First-principles data

compound	space group	system	theory	remark	result
loss of one H atom from adsorbed CH$_{3}$NH to the surface, forming CH$_{3}$N* and H*, on Si-terminated TaSi$_{2}$(10$\bar{1}$2)	-	-	r2SCAN+rVV10//rev-vdW-DF2	the same calculation in rev-vdW-DF2 missed its lab check	reaction barrier measured from the adsorbed reactant 1.36 eV
pristine (0001) facet of Co	-	ordered monolayer of the amine C18H39N (R-NH2 → RNH2*, R = octadecyl)	rev-vdW-DF2	not checked against measurements; a small difference, which magnifies errors	reaction energy per additional molecule as coverage goes from 3.81 to 4.76 nm⁻² (negative if favourable) -2.2 eV; reaction energy per additional molecule as coverage goes from 4.76 to 5.44 nm⁻² (negative if favourable) -1.7 eV
amorphous TiO$_{2}$ with 4.1 OH/nm²	-	reaction O-H* + Ru(EtCp)2 → O-Ru(EtCp)* + EtCpH (Ru(EtCp)2 = bis(ethylcyclopentadienyl)ruthenium) at a full inhibitor layer of 3-hexyne (bound by hexyne + H* → C6H11*; 2.7 per nm²), 1.46 nm² cell	r2SCAN+rVV10	not checked against measurements; one patch of a glass that a learned potential made	reaction energy to the adsorbed products, relative to the separated reactants 2.23 eV
single O$_{2}$ molecule on free-standing 1L h-BN with a triangular N-centred four-atom vacancy whose 6 edge atoms are replaced by O	-	at the transition state for passing through	r2SCAN+rVV10	within the noise	magnitude of the imaginary frequency along the path for a fixed sheet 86 1/cm
monoclinic (P21/c) Hf0.25Zr0.75O2 with Ba on 6.25% of the cation sites and compensating vacancies on 3.12% of the O sites	-	stress-free, one quasi-random Zr23Hf7Ba2O62 cell	r2SCAN+rVV10	-	monoclinic cell angle 98.4 °; cell volume normalised by the number of cation sites 35.24 Å3
α-Al2O3	R-3c	N on O's site next to a vacancy of O, charge +1, atom: N with 4 Al at 1.84 to 1.93 Å, part of the defect	PBEsol ΔSCF on r2SCAN geometries	such values missed their lab check	N 1s BE shift referenced to the nitrogen-on-oxygen defect with charge -1 1.48 eV
the reaction CHC* → CH* + C* on Co/Si-terminated CoSi(100)	-	-	optB88-vdW//rev-vdW-DF2	not checked against measurements; the surface itself rearranges	ΔE$_{rxn}$ (species adsorbed separately) 0.56 eV
Ca/Hf co-doped zinc-blende AlN (4.17% Ca and 4.17% Hf, as fractions of cation sites)	-	stress-free, one quasi-random Al44Ca2Hf2N48 cell	r2SCAN+rVV10	-	cell volume normalised by the number of cation sites 21.65 Å3
gaseous WOBr4⁺	-	doublet, rearranged, cation of: tetrabromooxotungsten	ωB97X-D3(BJ)	-	zero-point energy correction 0.200 eV; min. harmonic vib. freq. 34 1/cm; harmonic wavenumber of the highest-frequency mode 1137 1/cm
H$_{2}$O/H:4H-SiC(0001), with each top-layer Si bonded to a single H	-	coverage 1.02 per nm², intact	ωB97M-V//r2SCAN+rVV10	not checked against measurements	adsorption energy, negative when adsorption is favourable -0.10 eV
amorphous InGaZnO_x (In/Ga/Zn molar ratio 1/1/4)	-	In atom (bonded to 6 O; 3.50 Å from the defect) at an O vacancy (charge +2; the missing O was bonded to 1 In, 1 Ga and 1 Zn; nearest metals In at 2.3 Å, Zn at 2.5 Å, Ga at 2.7 Å, In at 3.4 Å and In at 3.5 Å)	r²SCAN	not checked against measurements; a learned potential made the glass; without the cell's charged background, about 0.2 eV higher per unit of positive charge; with the core hole its sign may differ	In 1s binding energy shift in the initial-state approximation, relative to the In mean in the pristine film -0.30 eV; initial-state In 1s core-level binding energy shift relative to the same atom in the defect-free structure -0.19 eV
amorphous In-Ga-Zn oxide (In:Ga:Zn = 5:1:6)	-	Zn atom (bonded to 4 O at 1.95 to 2.05 Å), defect-free, quenched sample 1	r2SCAN with semicore states	such values missed their lab check; a learned potential made the glass	nuclear quadrupole coupling constant C_Q of ⁶⁷Zn 22.9 MHz
ligand redistribution MoO$_{2}$Cl$_{2}$(g) + Al(CH$_{3}$)$_{3}$(g) → MoO$_{2}$(CH$_{3}$)Cl(g) + Al(CH$_{3}$)$_{2}$Cl(g)	-	-	transition-state theory with Eckart tunneling on ωB97M-V//ωB97X-D3(BJ)	not checked against measurements; overstated, as the saddle lies below the reactants	log₁₀ of the rate coefficient in cm³ molecule⁻¹ s⁻¹ at 100 °C in the high-pressure limit -11.2; log₁₀ of the rate coefficient in cm³ molecule⁻¹ s⁻¹ at 200 °C in the high-pressure limit -12.0; log₁₀ of the rate coefficient in cm³ molecule⁻¹ s⁻¹ at 300 °C in the high-pressure limit -12.5; log₁₀ of the rate coefficient in cm³ molecule⁻¹ s⁻¹ at 400 °C in the high-pressure limit -12.8
amorphous InGaZnO_x (In/Ga/Zn molar ratio 3/1/2)	-	O atom (neighbours Zn at 1.97 Å (which has 4 O), In at 2.10 Å (6 O), In at 2.16 Å (5 O), In at 2.31 Å (5 O)), defect-free, quenched sample 1, 1 eV broadening, energy scale calibrated to ZnO's measured peak	LAK with a full core hole on r2SCAN geometries	such values missed their lab check; a learned potential made the glass	O K-edge absorption onset at a cross section of 0.25 Mb 531.60 eV; E$_{centroid}$ (O K-edge XAS, 528–548 eV) 538.45 eV; position of the 1st of 3 absorption peaks at the O K edge 533.0 eV; energy of the 2nd of 3 peaks in the O K-edge XANES 535.7 eV; energy position of peak 3 of 3 in the O K-edge absorption spectrum 539.8 eV
*AlF$_{2}$ → *AlF + *F over Mo(321)	-	-	rev-vdW-DF2	this method missed its lab check	reaction barrier measured from the adsorbed reactant 0.10 eV
LaAu2Si2	I4/mmm	r2SCAN structure	LAK + Boltzmann transport with a constant mean free path	the same calculation in r2SCAN missed its lab check	apparent carrier conc. n$_{Hall}$ at 295 K (from magnitude of avg. R$_{H}$) 1.79 ×10²² cm⁻³; Hall mobility at 295 K divided by the mean free path in nm 2.01 cm² V⁻¹ s⁻¹
the reaction Ru(cyclo[C(CHCH3)CHCHCHCHCH])(chd)* → Ru(chd)* + cyclo[C(CHCH3)CHCHCHCHCH]* on Ru(0001)	-	chd: 1,3-cyclohexadiene	rev-vdW-DF2	this method missed its lab check; close to its periodic image, so may depend on the cell's size; the barrier may be far too high, as the path may not begin at the reactant's lowest pose; no saddle, as the path falls straight to the products	proposed-path barrier height above the adsorbed initial state 0.39 eV
amorphous InGaZnO$_{4}$ cooled from the melt at 270 K/ps	-	Ga atom (bonded to 4 O; 3.47 Å from the defect) at an O vacancy holding one H (charge +1; as H on metal; the missing O was bonded to 1 In, 1 Ga and 2 Zn; nearest metals Ga at 1.9 Å, Zn at 2.0 Å, In at 2.1 Å, Zn at 2.6 Å and Ga at 3.5 Å)	LAK on r2SCAN geometries	such values missed their lab check; a learned potential made the glass	C_Q (e²qQ/h) of ⁷¹Ga 19.2 MHz
rhombohedral InGaZnO$_{4}$ (R3m) with Lu substituting for 25% of the Zn (3.1×10²¹ dopants per cm³)	-	crystal with Ga and Zn in separate layers, periodic array of neutral dopants, at the undoped r2SCAN lattice, no spin-orbit coupling	TASK on r2SCAN geometries	not checked against measurements	valence-band shift ΔE$_{v}$ relative to the undoped crystal, aligned at the host cores -0.520 eV; unfolded weight at the valence band edge E$_{v}$ 51 %; percentage contribution of lutetium to the valence band maximum (VBM) 1.1 %; conduction-band shift ΔE$_{c}$ relative to the undoped crystal, aligned at the host cores -0.112 eV; unfolded weight at the conduction band edge E$_{c}$ 98 %; lutetium character of the conduction band edge 2.7 %
an adlayer of cod on Rh(111)	-	1.57 nm² cell, cod: 1,5-cyclooctadiene	RPBE//rev-vdW-DF2	not checked against measurements	average binding energy per adsorbate at 0.6 per nm², with negative meaning bound -0.03 eV; average binding energy per adsorbate at 1.3 per nm², with negative meaning bound 0.13 eV; average binding energy per adsorbate at 1.9 per nm², with negative meaning bound 0.24 eV; average binding energy per adsorbate at 2.5 per nm², with negative meaning bound 0.29 eV; average binding energy per adsorbate at 3.2 per nm², with negative meaning bound 0.26 eV
the gas-phase dissociative ionization e⁻ + CH2NHMe → MeN=CH2⁺ + H + 2 e⁻	-	parent molecule: methylaminomethyl radical	r2SCAN-D4//ωB97X-D3(BJ)	not checked against measurements	minimum energy thermochemically required for the reaction at 0 K 10.38 eV
W monomer on a monolayer of Nb strained pseudomorphically to Ta(110)	-	-	RPBE	the same calculation in r2SCAN+rVV10 missed its lab check on metal adatoms; the added element's arrangement is assumed	adatom adsorption energy E$_{ads}$ (gas-phase atom as zero, negative if bound) -5.562 eV
CO on Si-terminated t-WSi$_{2}$(112)	-	1.24 nm² cell	RPBE//rev-vdW-DF2	not checked against measurements; the surface itself rearranges; at best metastable in rev-vdW-DF2	average binding energy per adsorbate at 8.0 per nm², with negative meaning bound -0.35 eV; average binding energy per adsorbate at 12.1 per nm², with negative meaning bound 0.01 eV
polar orthorhombic (Pca21) Hf0.5Zr0.5O2 with Al on 3.12% of the cation sites, Y on 3.12% of the cation sites and compensating vacancies on 1.56% of the O sites	-	stress-free, one quasi-random Hf15Zr15AlYO63 cell	GGA-PBEsol	not checked against measurements	a lattice parameter 5.246 Å; b-axis lattice constant 5.043 Å; c-axis lattice parameter 5.073 Å
3C-SiC (space group F-43m) doped with 3.0×10²¹ cm⁻³ P occupying 6.25% of the C sites	-	periodic array of neutral dopants, at the undoped r2SCAN lattice, no spin-orbit coupling	r²SCAN	not checked against measurements	band velocity at the Fermi surface normalized to the undoped band's (corrected for the dopant array's band folding) 1; spectral weight of the unfolded band at the Fermi surface 90 %; P contribution to the band at the Fermi level 5.3 %; contribution of the replaced host atom to the band at the Fermi surface before doping 1.5 %
an O vacancy with added F near the interface of amorphous HfO2 on amorphous InGa3Zn2O8	-	1.0 Å into the amorphous HfO2 from interface 1	HSE	one site in one model; includes a wider rearrangement of the stack; a lower structure may be missing; not checked against measurements	F binding energy with E$_{F}$ at the valence band edge of a-InGa$_{3}$Zn$_{2}$O$_{8}$ (free-atom reference, positive = bound) 1.76 eV; binding energy E$_{b}$ referenced to an isolated F atom, positive for a bound state, for the Fermi level at the middle of the amorphous InGa$_{3}$Zn$_{2}$O$_{8}$ band gap 3.19 eV; E$_{bind}$ of F (isolated-atom reference, positive = stable against loss of the atom), E$_{F}$ at the amorphous InGa$_{3}$Zn$_{2}$O$_{8}$ CBM 4.62 eV
thermal ALD of NiAl on Al/Ni-terminated NiAl(110) from Ni(EtCp)2, then Al(N(CH3)2)3, then H2	-	doses: 10 Pa for 2 s then 100 Pa for 10 s then 100 Pa for 10 s, with 5 s purges	a mean-field microkinetic model on r2SCAN+rVV10//rev-vdW-DF2 (worse than guessing on published processes)	this model missed its lab check; growth from the precursor alone may be false; the model has no sink for the precursor's carbon, so any that stays limits growth; no growth of NiAl, with solid AlN favoured; that may be false, as this functional puts deposition too far uphill	net Al loading per cycle at T = 100 °C 0.00 atoms/nm²; net Ni loading per cycle at T = 100 °C 0.00 atoms/nm²
amorphous SiO2 with 4.1 OH per nm²	-	tetrakis(dimethylamido)hafnium adsorbed on a full inhibitor layer of 2,2,6,6-tetramethyl-3,5-heptanedione (enol) (bound by Hthd + OH* → C11H19O2* + H2O; 1.4 per nm²), 1.45 nm² cell	rev-vdW-DF2//r2SCAN+rVV10	not checked against measurements; one patch of a glass that a learned potential made; the reference layer relaxed to a lower form; the slab has a lower form	molecular ΔE$_{ads}$ (negative for binding) -0.77 eV
O vacancy near the amorphous HfO$_{2}$/amorphous Al$_{2}$O$_{3}$ interface	-	4.1 Å into the amorphous HfO2 from interface 2, at a site bonded to 3 Hf, Fermi level at the VBM of amorphous HfO2, against O2 molecules	r²SCAN	one site in one model; a lower structure may be missing; not checked against measurements	formation energy of the defect with charge q = +2 -1.48 eV
TiAlN2	I41/amd	Mn on N's site, an ordered alloy	RPBE on r2SCAN geometries	not checked against measurements	dissolution energy of Mn with bulk Mn and N$_{2}$ as reference states 7.65 eV
GeH(OH)$_{2}$–SiH$_{3}$ + H2O (aqueous Ge–Si cleavage, SiGe cluster model)	-	3 further explicit waters, in pure water, direct path with no adduct	LC-ωPBE-D3(BJ)/SMD//B3LYP-D4	this method missed its lab check; the change with temperature is unreliable; ωB97M-V's barriers for Ge and SiGe are far above those from measured etch rates	log10 of the pseudo-first-order Eyring rate constant per bond in s⁻¹ at 80 °C in pure water -14.7; log10 of the pseudo-first-order Eyring rate constant per bond in s⁻¹ at 160 °C in pure water -11.2
reactant complex of the gas-phase reaction Ru(cymene) + Si(OH)(NH2)3 → RuH(OSi(NH2)3)(cymene)	-	triplet; second reactant: a molecular model of a silanol on nitride; surface modeled: silicon nitride; cymene: p-cymene	ωB97X-D3(BJ) (ωB97X-V for some structures)	-	S − ΣS(free reactants) at 298 K, 1 bar -194.2 J/(mol K)